Simulation summary

ZrTi3Si2Ge2 (Pmmm) by DFT-PBEsol → DOS near EF (about ±0.2 eV) 0.564 states/eV per atom
inverse Heusler Mn2CoSi by DFT-PBE (remark: doubtful) → DOS near EF (about ±0.2 eV) 0.755 states/eV per atom, average Fermi velocity 1.357 10⁵ m/s, near-EF spin polarization 99.48 %, maximum local spin moment 2.616 Bohr magnetons
NbW2Mo2 (Fmm2, No. 42), +1.5% biaxial strain in the (001) plane by rSCAN → DOS near EF (about ±0.2 eV) 0.454 states/eV per atom
Ag2In2Bi (P3m1, No. 156) by DFT-PBEsol → DOS near EF (about ±0.2 eV) 0.386 states/eV per atom
NiCu (Cmmm, No. 65), at 12 GPa by WC (remark: doubtful) → DOS near EF (about ±0.2 eV) 0.818 states/eV per atom
ZrWS4 (P-6m2, No. 187) by vdW-DF (remark: doubtful) → DOS near EF (about ±0.2 eV) 0.142 states/eV per atom
Pd (Fm-3m, No. 225), +2% biaxial strain in the (001) plane, other dimensions held by DFT-PBEsol → DOS near EF (about ±0.2 eV) 2.208 states/eV per atom, average Fermi velocity 2.847 10⁵ m/s, E_strained − E_unstrained 14.88 meV per atom, average in-plane normal stress (+ tensile, − compressive) 7.587 GPa
hcp Fe (P6_3/mmc, No. 194), +0.75% biaxial strain in the (10-10) plane by DFT-PBEsol (remark: doubtful) → DOS near EF (about ±0.2 eV) 1.273 states/eV per atom, average Fermi velocity 3.581 10⁵ m/s
Pd2Ni2SiGe3 (Pm), +3% biaxial strain in the (001) plane, other dimensions held by DFT-r2SCAN → DOS near EF (about ±0.2 eV) 0.310 states/eV per atom
CrTaS4 (Cmmm, No. 65), +0.75% uniaxial strain along [010] by DFT-PBE → DOS near EF (about ±0.2 eV) 0.379 states/eV per atom, near-EF spin polarization 53.12 %, maximum local spin moment 2.571 Bohr magnetons
Ni2AuIn3 (Cmmm, No. 65), +2% uniaxial strain along [010] by DFT-PBE → DOS near EF (about ±0.2 eV) 0.530 states/eV per atom, E_strained − E_unstrained 1.970 meV per atom, uniaxial normal stress (compression negative) 1.893 GPa
HfTa2NbC4 (P2/m, No. 10), +1.5% shear strain between [010] and [001] by DFT-PBEsol (remark: doubtful: a label or description may not fit the structure that was computed) → DOS near EF (about ±0.2 eV) 0.314 states/eV per atom, E_strained − E_unstrained 1.780 meV per atom, shear stress τ 3.344 GPa
In4PbSiP4 (Amm2, No. 38) by DFT-PBEsol (remark: doubtful) → DOS near EF (about ±0.2 eV) 0.305 states/eV per atom
Hf2Zr2CN2 (R3m, No. 160) by DFT-PBEsol → DOS near EF (about ±0.2 eV) 0.410 states/eV per atom
Ta2NbSe2Te4 (Cm), +1.5% uniaxial strain along [001], other dimensions held by PBE+D3(BJ) → DOS near EF (about ±0.2 eV) 0.337 states/eV per atom, E_strained − E_unstrained 1.146 meV per atom, uniaxial normal stress (compression negative) 1.288 GPa
InBSb2 (P-4m2, No. 115), +1.5% uniaxial strain along [001] by DFT-r2SCAN (remark: doubtful) → DOS near EF (about ±0.2 eV) 0.084 states/eV per atom
In2AlSb3 (P-3m1) by DFT-PBEsol → DOS near EF (about ±0.2 eV) 0.577 states/eV per atom, isotropic shear modulus μ (Hill approximation) 12.39 GPa, Young's modulus (Voigt–Reuss–Hill average) 34.74 GPa, C11 76.90 GPa, C12 47.07 GPa, C13 54.50 GPa
MgCoPCl (I-4m2, No. 119) by DFT-PBE (remark: not the ground state; doubtful) → DOS near EF (about ±0.2 eV) 0.452 states/eV per atom, near-EF spin polarization -11.15 %
ordered Ba0.5Sr0.5Si2 (P2/m, No. 10), +1.5% biaxial strain in the (010) plane by DFT-PBEsol → DOS near EF (about ±0.2 eV) 0.269 states/eV per atom, E_strained − E_unstrained 3.445 meV per atom, average in-plane normal stress (+ tensile, − compressive) 1.614 GPa
bcc Ni by DFT (LDA) → DOS near EF (about ±0.2 eV) 1.678 states/eV per atom, average Fermi velocity 2.635 10⁵ m/s, near-EF spin polarization -64.26 %, maximum local spin moment 0.538 Bohr magnetons; vs experiment: Ni (fcc, Fm-3m): ordered moment = 0.6 μB (for Ni, 0 K, neutron diffraction)
HgSbSe2 (R-3m, No. 166), on the lattice of HgSbS2 by DFT-r2SCAN → DOS near EF (about ±0.2 eV) 0.429 states/eV per atom, average Fermi velocity 7.633 10⁵ m/s
ordered Cd0.5Hg0.5S0.5Te0.5 (P4/mmm, No. 123), on the lattice of GeHgSTe by DFT-PBE → DOS near EF (about ±0.2 eV) 0.267 states/eV per atom
SiC (P6_3/mmc, No. 194), +2% uniaxial strain along [11-20], other dimensions held by DFT (LDA) → DOS near EF (about ±0.2 eV) 0.112 states/eV per atom, E_strained − E_unstrained 5.861 meV per atom, uniaxial normal stress (compression negative) 11.13 GPa
cubic LaFeO3 by DFT-r2SCAN → DOS near EF (about ±0.2 eV) 0.301 states/eV per atom, near-EF spin polarization -34.71 %, maximum local spin moment 3.687 Bohr magnetons; vs experiment: LaFeO3 (Pnma): ordered moment = 4.6 μB (for Fe)